First-principles data

β-ZrF₄ (100) facet, reaction Zr* + PEt3(g) → Zr(PEt3)* at a top Zr atom (originally bonded to 6 F), 1.54 nm² supercell by rev-vdW-DF2//r2SCAN+rVV10 (remark: not checked against measurements) → energy of reaction for ligand uptake -1.58 eV
sixfold-coordinated site on the α-AlF₃ (01-12) surface, reaction Al* + CH3CN(g) → Al(CH3CN)* at a top Al atom (originally bonded to 6 F), 1.92 nm² supercell by ωB97M-V//r2SCAN+rVV10 (remark: not checked against measurements; a state may be metastable) → energy of reaction for ligand uptake -1.59 eV